Q: What does PBE+D3(BJ) give for a sheet of TiSnSe4 (space group P2/m) (1 layer)?
A: The nearest-neighbor distance averaged over all atoms is 2.600 angstrom, the vertical height h between the lowest and highest atoms is 3.178 angstrom, the lattice parameter along the a axis is 3.594 angstrom and the cell parameter along the b axis is 6.551 angstrom.

Q: What does PET-OMAD-S (machine-learned potential) give for a (001)-oriented ordered Ge0.8Si0.2 surface (space group C2/m, monoclinic) (H-passivated thin film, t = 11.0 Å)?
A: The excess energy per unit surface area vs. the bulk and free H2 molecules is 0.463 J/m^2.

Q: What does r²SCAN+rVV10 give for Ge substituting for Sb in Na3SbO4 (space group P-43n) (1 in 4) (remark: doubtful: it includes the strain energy of another functional's geometry)?
A: The substitution energy E_sub is 1.0 eV.

Task: estimate the PET-OMat-S+D3(BJ) (machine-learned potential) result for neutral antisite Al on the B sublattice (AlB) (4-fold site) in InB5Al2N8 (space group I-4m2, tetragonal) (32-atom cell, μ_i = μ_i(pure element)).
Answer: defect formation energy -1.4 eV